DFT results

compound  symmetry  system  functional  remark  result
ordered Mg0.75Zn0.25Te  Pmn2_1  antimony atom occupying a tellurium lattice site (Sb_Te)  the study of a defect in HSE06 (with r2SCAN's lattice and size correction)  -  E_C − E_D (HSE06) 2.26 eV; HSE06 acceptor ionisation energy of the defect, measured from the top of the valence band 0.88 eV; deepest defect level from the nearest band edge (HSE06) 0.88 eV
CrSiTe3  R-3  -  r2SCAN+rVV10  -  E_exf 17.8 meV/Å²; exfoliation energy excluding the vdW contribution 3.5 meV/Å²
CsLaNb2O7  Pmc21  -  hybrid DFT (HSE06)  -  calculated band gap 3.71 eV
BaAu2O4  Cmmm  -  DFT (r2SCAN)  -  B_0 65 GPa
Li2Si4O9  C2/c  -  hybrid DFT (HSE06)  -  calculated minimum direct energy gap 7.36 eV
Tl4Y7UCl28 (thallium yttrium uranium chloride)  P1  -  r2SCAN+rVV10  the magnetic order is undecided  maximum local magnetic moment 2.66 μ_B; magnetisation μ_0M 0.03 T; magnetic energy difference ΔE = E_other − E_FM (lowest-energy other order) 0.0 meV per magnetic atom
Cs2BiS2 (cesium bismuth sulfide)  Pc  -  hybrid DFT (HSE06)  -  calculated band gap 2.18 eV
Ba3BiO5 (barium bismuth oxide)  C2/m  -  DFT (r2SCAN)  -  B_0 77 GPa
Dy2Pt2O7 (dysprosium platinum oxide)  Imma  -  hybrid DFT (HSE06)  4f levels left out  calculated minimum direct energy gap 3.54 eV
LiPdIn2  Fm-3m  -  r2SCAN+rVV10  -  calculated band gap 0.00 eV
BaSi3O7  P21  interstitial H  the study of a defect (r2SCAN, against HSE06's band edges)  -  mid-gap defect formation energy in the most favourable chemical-potential limit 0.65 eV
Ni3Au6In17Ga intermetallic  P31m  -  DFT (r2SCAN)  -  net magnetic moment μ 0.00 μB/atom
Cu4In4PTe7 (111)  F-43m  -  DFT (r2SCAN)  -  r2SCAN E_ads(H2O, molecular) -0.18 eV
Pt2SbP3  P21  -  r2SCAN+rVV10  -  heat of formation -0.61 eV/atom
LaN2SbZr4  Cmcm  -  DFT (r2SCAN)  -  B_0 120 GPa
orthorhombic CoTe2  -  -  r2SCAN+rVV10  -  maximum local magnetic moment 1.15 μ_B; magnetisation μ_0M 0.18 T; spin polarization ratio at the Fermi energy (absolute value) 100 %; magnetic energy difference ΔE = E_other − E_FM (lowest-energy other order) 87 meV per magnetic atom